PET-OMAD-S (machine-learned potential) predicts that CdSnSb2 (R3m) has a formation energy of 0.04 eV per atom.
r²SCAN+SOC gives In2GeS (R3m) (remark: doubtful: it includes the strain energy of another functional's geometry) a formation energy of -0.27 eV per atom.
DFT (LDA) gives Zr2HfSn3O9 (Cmmm) (remark: doubtful: it includes the strain energy of another functional's geometry) a formation energy of -2.73 eV per atom.
PBE+U predicts that CrSr2As2O9 (P2_1/m) has a formation energy of -2.40 eV per atom.
DFT-r2SCAN predicts that Ti3Mo3Cu7 (R3m) has a formation energy of 0.06 eV per atom.
DFT-PBE predicts that C5SiN8 (I-4) (remark: doubtful: it includes the strain energy of another functional's geometry) has a formation energy of 0.52 eV per atom.
DFT-PBEsol gives Cu3InS3 (R-3) a formation energy of -0.29 eV per atom.
r²SCAN+rVV10 gives LiNa5Se6 (P-62m) (remark: doubtful: it includes the strain energy of another functional's geometry) a formation energy of -0.97 eV per atom.
PBE+D3(BJ) predicts that HgNSe3 (C2/m) has a formation energy of 0.44 eV per atom.
rev-vdW-DF2 predicts that ordered In0.5Ga0.5Te (P3m1) has a formation energy of -0.29 eV per atom.
PET-OMAD-S (machine-learned potential) predicts that AgInCu (I4mm) (remark: doubtful: it includes the strain energy of another functional's geometry) has a formation energy of 0.04 eV per atom.
DFT-PBEsol gives monoclinic indium orthoniobate a formation energy of -2.31 eV per atom.